* InSnS<sub>2</sub>Cl (Pnma): HSE06 calculated minimum direct energy gap 2.10 eV, calculated band-gap energy (incl. SOC) 2.04 eV
* Sr<sub>10</sub>Ca<sub>2</sub>Al<sub>14</sub>O<sub>32</sub>Te(110) surface (I-4): r2SCAN (remark: may be polar) surface energy per unit area 1.20 J/m^2
* MgSb2S4 (C2/m): r2SCAN ρ 3.51 g cm⁻³, formation energy with respect to competing phases -11 meV/atom, cohesive energy 3.37 eV atom⁻¹
* tungsten disilicide (C2/m): r2SCAN ρ 9.38 g cm⁻³, formation energy with respect to competing phases 111 meV/atom, cohesive energy 5.97 eV atom⁻¹, N(E<sub>F</sub>) 0.15 per eV per atom [experiment: WSi2 (MoSi2 type (C11b), I4/mmm): density 9.75 g/cm³ (X-ray density)]
* Cs<sub>3</sub>KAu<sub>2</sub>Br<sub>2</sub> (P4/mmm): r²SCAN+rVV10 calculated energy band gap 0.61 eV
* Ce<sub>2</sub>Mn<sub>2</sub>C<sub>3</sub> (C2/m): PBEsol cell volume per atom 13.0 Å³/atom
* strontium oxide (P-3m1): revTPSS formation energy -2.75 eV atom⁻¹ [experiment: SrO (Fm-3m): formation enthalpy -3.059 eV/atom (298 K)]
* Hf<sub>2</sub>ON<sub>2</sub> (P1): HSE06 calculated energy band gap 3.08 eV